With HSE06-D3(BJ)//r²SCAN+rVV10, we obtain for the reaction [C6H6N]* + Ru(tmm)(CO)3 → [C6H6N]Ru(tmm)(CO)2* + CO (Ru(tmm)(CO)3 = tricarbonyl(trimethylenemethane)ruthenium) at a full inhibitor layer of aniline (bound by aniline → C6H6N* + H*; 1.4 per nm²), less one molecule per cell, on dehydrated amorphous SiO2 with 1.4 free OH groups per nm² and strained, exposed Si atoms (1.45 nm² cell) (remark: not checked against measurements; one patch of a glass that a learned potential made; the separated products may be too high; the slab has a lower form) a reaction energy (from the separated reactants to the separated products) of 1.43 eV.
With r²SCAN+rVV10, we obtain for the reaction HfCp(OMe)3 → C8H13HfO3* + H* (by C-H scission; HfCp(OMe)3 = (cyclopentadienyl)trimethoxohafnium) on bare copper(111) (0.88 nm² cell) (remark: not checked against measurements) a reaction energy (from the separated reactants to the adsorbed products, with the surface annealed) of -1.22 eV.